DFT results

β-selenium dioxide (Pmc2₁), substitutional vanadium impurity at the selenium site (site 2 of 2), site fraction 1/8
functional: DFT (LDA)
total spin magnetic moment of the cell: 0.999 μ_B
maximum atom-resolved spin moment: 0.949 μ_B

LaN₂OTa (Pmc2₁), substitutional carbon impurity at the nitrogen site (6-fold site), site fraction 1/16
functional: DFT-PBEsol
total spin magnetic moment of the cell: 1 μ_B
maximum atom-resolved spin moment: 0.299 μ_B

CaClO, neutral vacancy on the chlorine sublattice in a sheet, calculated in a cell of 24 atoms
functional: MS0
total spin magnetic moment of the cell: 1 μ_B
maximum atom-resolved spin moment: 0.439 μ_B

akimotoite (MgSiO3) (R-3), Hf substituting for Mg, 1 in 14
functional: DFT-r2SCAN
total spin magnetic moment of the cell: 2 μ_B

Mo₄S₅Se₂Te, substitutional chlorine impurity at the selenium site (site 2 of 2) in a sheet, site fraction 1/8
functional: r2SCAN+rVV10
total spin magnetic moment of the cell: 1 μ_B
maximum atom-resolved spin moment: 0.634 μ_B

alpha-MoO3 (Pnma), Li substituting for Mo, 12.5% Li
functional: rVV10
total spin magnetic moment of the cell: 1 μ_B
maximum atom-resolved spin moment: 0.388 μ_B

KNaZn3O4 (Cm), neutral Na-on-Zn antisite (site 2 of 3), 27-atom cell
functional: DFT-PBEsol
remark: doubtful: the moment doesn't fit the electron count, so bands are partly filled on this k-mesh
total spin magnetic moment of the cell: 0.868 μ_B
maximum atom-resolved spin moment: 0.202 μ_B

stannite-type Cu₂SiTe₄Zn, substitutional chromium impurity at the zinc site, site fraction 1/4
functional: DFT-HSE06
total spin magnetic moment of the cell: 4 μ_B
maximum atom-resolved spin moment: 3.997 μ_B

orthorhombic SrSnO3 (Pnma), Bi substituting for Sn, 1 in 8
functional: vdW-DF
total spin magnetic moment of the cell: 0.926 μ_B
maximum atom-resolved spin moment: 0.148 μ_B

BaF₆MnZn (P312), neutral xenon at an interstitial site, calculated in a cell of 27 atoms
functional: DFT-r2SCAN
total spin magnetic moment of the cell: 15 μ_B
maximum atom-resolved spin moment: 4.593 μ_B

Ag₂CdGa₂S₈Zn₃ (P1), substitutional titanium impurity at the gallium site (site 2 of 2), site fraction 1/4
functional: DFT-PBEsol
total spin magnetic moment of the cell: 0.962 μ_B
maximum atom-resolved spin moment: 0.696 μ_B

AsEuRbS₃ (P2₁/c), neutral rubidium self-interstitial, calculated in a cell of 24 atoms
functional: DFT-r2SCAN
total spin magnetic moment of the cell: 27 μ_B
maximum atom-resolved spin moment: 6.777 μ_B

CaO₅V₂ (P2₁/m), substitutional hafnium impurity at the calcium site, site fraction 1/4
functional: vdW-DF-cx
total spin magnetic moment of the cell: 0.077 μ_B
maximum atom-resolved spin moment: 1.314 μ_B

LaO₈Ta₂Y (C2), substitutional zirconium impurity at the tantalum site (site 1 of 2), site fraction 1/4
functional: DFT-r2SCAN
total spin magnetic moment of the cell: 1 μ_B
maximum atom-resolved spin moment: 0.200 μ_B

CsK2RhO2 (I4/mmm), neutral K vacancy, 30-atom cell
functional: r2SCAN+D3(BJ)-ATM
total spin magnetic moment of the cell: 9 μ_B
maximum atom-resolved spin moment: 1.067 μ_B

fergusonite LuNbO4 (C2/c), Gd substituting for Lu, 1 in 4
functional: DFT-r2SCAN
total spin magnetic moment of the cell: 7 μ_B
maximum atom-resolved spin moment: 6.871 μ_B